{"formula": "CaRu2O5", "sg": "C2/c", "xc": "r2SCAN meta-GGA", "formation energy per atom [eV per atom]": -1.66}
{"formula": "In₆RhFe(110) slab", "sg": "#31", "xc": "r2SCAN meta-GGA", "surface formation energy [J/m²]": 0.86}